compound & case & theory & remark & result \\
\hline
interstitial O near the interface of amorphous SiO$_2$ on amorphous InGaZnO$_4$ (model 2) & at a depth of 1.1 Å in amorphous InGaZnO$_4$ from interface 2, first shell of 2 In + 1 Zn for defect charge +2 and 2 In + 1 Zn for -2 & DFT-r2SCAN & one site in one model; the defect moves or rebonds away from this site; not converged with the cell's size; the same calculation in HSE06 missed its lab check & effective correlation energy U (charge 0) 1.20 eV; effective correlation energy U (charge -1) -0.99 eV \\
an interstitial O2 molecule in amorphous Ga-Zn oxide (Ga:Zn = 5:1) & at a site beside a void where it rests at charge 0 as a triplet O2 molecule, with O bonded to no metal, and O bonded to no metal & HISS & a learned potential made the glass; not checked against measurements, and a related check on crystals missed; one site in one model & effective correlation energy U 0.44 eV \\
peroxo species hosting self-trapped holes (charge state +2) in amorphous InGaZnO$_4$ from a 3 K/ps quench & on atoms within a few Å of an O site at the top of the valence band, originally bonded to Ga at 1.86 Å, Zn at 2.01 Å, Ga at 2.08 Å, Zn at 2.16 Å & DFT-HSE06 & a learned potential made the glass; not checked against measurements, and a related check on crystals missed; a single hole may be bound too weakly; one site in one model; includes a lasting rearrangement of the glass & effective correlation energy U -0.29 eV \\
interstitial oxygen in amorphous indium gallium oxide (In:Ga = 1:5) & at a site where it relaxes in charge state 0 to a peroxide ion, with O–Ga bonds of 1.91 and 2.04 Å on one O and 2.08 and 2.21 Å on the other & DFT-HSE06 & a learned potential made the glass; not checked against measurements, and a related check on crystals missed; a single hole may be bound too weakly; one site in one model; includes a lasting rearrangement of the glass & effective correlation energy U -0.70 eV \\